crystal & symmetry & case & theory & remark & result \\
\hline
BaNbSbO$_6$ & P$\bar{3}$1c & Ti$_\text{Nb}$, Δμ at the growth limit of lowest defect ΔH$_f$ & r2SCAN with HSE06 band edges & - & formation energy (charge 0, Fermi level at VBM) 1.29 eV; formation energy (charge -1, Fermi level at VBM) 2.96 eV \\
Cs$_2$HfF$_6$ & P$\bar{3}$m1 & Al$_\text{Hf}$, Δμ at the growth limit of lowest defect ΔH$_f$ & r2SCAN with HSE06 band edges & further charges may be stable & formation energy (charge 0, Fermi level at VBM) 0.03 eV; formation energy (charge -1, Fermi level at VBM) 3.89 eV \\
CdIn4P4Se & R3m & Gd on Cd's site, in the growth that favours it most & r2SCAN+rVV10 with HSE06 band edges & - & formation energy (charge +1, Fermi level at VBM) 0.54 eV; formation energy (charge 0, Fermi level at VBM) 1.78 eV \\
BiCuOSe & P4/nmm & Pb$_\text{Bi}$, Δμ at the growth limit of lowest defect ΔH$_f$ & r2SCAN with HSE06 band edges & - & formation energy (charge 0, Fermi level at VBM) 0.52 eV; formation energy (charge -1, Fermi level at VBM) 0.53 eV \\
SrSnO3 & Imma & Sb on Sn's site, in the growth that favours it most & r2SCAN with HSE06 band edges & further charges may be stable; The perfect crystal gains by a distortion that a defect or a carrier set off in another calculation, so it is probably unstable at 0 K, and these numbers are for the undistorted form & formation energy (charge 0, Fermi level at VBM) 0.62 eV \\
L-SbOF & Pnma & Cl$_\text{O}$, Δμ at the growth limit of lowest defect ΔH$_f$ & r2SCAN+rVV10 with HSE06 band edges & further charges may be stable & formation energy (charge +1, Fermi level at VBM) -0.52 eV \\
Sr$_3$Al$_3$Ge$_2$SbO$_{14}$ & P321 & W$_\text{Sb}$, Δμ at the growth limit of lowest defect ΔH$_f$ & r2SCAN with HSE06 band edges & - & formation energy (charge +1, Fermi level at VBM) -2.87 eV; formation energy (charge 0, Fermi level at VBM) 1.34 eV; formation energy (charge -1, Fermi level at VBM) 6.53 eV \\
KSnO(PO$_4$) & Pna2$_1$ & N$_\text{O}$, lattice site 4a (0.01 0.49 0.42), growth environment most favourable for its incorporation & r2SCAN with HSE06 band edges & - & formation energy (charge +2, Fermi level at VBM) 0.43 eV \\
InNbO$_4$ & C2/m & V$_\text{Nb}$, Δμ at the growth limit of lowest defect ΔH$_f$ & r2SCAN with HSE06 band edges & - & formation energy (charge +3, Fermi level at VBM) 3.60 eV; formation energy (charge +2, Fermi level at VBM) 5.24 eV; formation energy (charge 0, Fermi level at VBM) 6.96 eV; formation energy (charge -1, Fermi level at VBM) 8.96 eV; formation energy (charge -2, Fermi level at VBM) 11.70 eV; formation energy (charge -3, Fermi level at VBM) 14.71 eV \\
cubic Y$_2$O$_3$ & - & V$_\text{O}$, Δμ at the growth limit of lowest defect ΔH$_f$ & r2SCAN with HSE06 band edges & further charges may be stable & formation energy (charge +2, Fermi level at VBM) -6.63 eV; formation energy (charge +1, Fermi level at VBM) -3.66 eV; formation energy (charge 0, Fermi level at VBM) 0.53 eV; formation energy (charge -1, Fermi level at VBM) 5.82 eV; formation energy (charge -2, Fermi level at VBM) 11.59 eV \\
Mg$_4$ZnO$_5$ & C2/m & Li$_\text{Mg}$, 4i site at (0.2, 0, 0.8), under the growth conditions most favorable for the defect & r2SCAN with HSE06 band edges & further charges may be stable & formation energy (charge +1, Fermi level at VBM) 2.06 eV \\
monoclinic HfO2 & P21/c & C on Hf's site, in the growth that favours it most & r2SCAN with HSE06 band edges & - & formation energy (charge +4, Fermi level at VBM) 1.53 eV; formation energy (charge +3, Fermi level at VBM) 0.74 eV; formation energy (charge +1, Fermi level at VBM) 1.19 eV; formation energy (charge 0, Fermi level at VBM) 2.18 eV; formation energy (charge -1, Fermi level at VBM) 6.55 eV; formation energy (charge -2, Fermi level at VBM) 10.62 eV \\
Ge$_4$SeS$_3$ & P$\bar{1}$ & Fe$_\text{Ge}$, 2i site at (0.38, 0.25, 0.88), under the growth conditions most favorable for the defect & r2SCAN+rVV10 with HSE06 band edges & further charges may be stable & formation energy (charge 0, Fermi level at VBM) 0.88 eV; formation energy (charge -1, Fermi level at VBM) 2.00 eV; formation energy (charge -2, Fermi level at VBM) 3.43 eV; formation energy (charge -3, Fermi level at VBM) 4.91 eV; formation energy (charge -4, Fermi level at VBM) 6.83 eV \\
tetradymite-type Bi$_2$Te$_2$Se & R$\bar{3}$m & F$_\text{Se}$, Δμ at the growth limit of lowest defect ΔH$_f$ & r2SCAN+rVV10 with HSE06 band edges & further charges may be stable & formation energy (charge -1, Fermi level at VBM) 2.08 eV \\
Li$_4$InAsO$_6$ & C2 & As$_\text{In}$, Δμ at the growth limit of lowest defect ΔH$_f$ & r2SCAN with HSE06 band edges & further charges may be stable & formation energy (charge +1, Fermi level at VBM) 0.01 eV \\
CdZnTe$_2$ & Cm & Mn$_\text{Zn}$, lattice site 2a (0.49 0 0.49), growth environment most favourable for its incorporation & r2SCAN+rVV10 with HSE06 band edges & - & formation energy (charge 0, Fermi level at VBM) 0.03 eV \\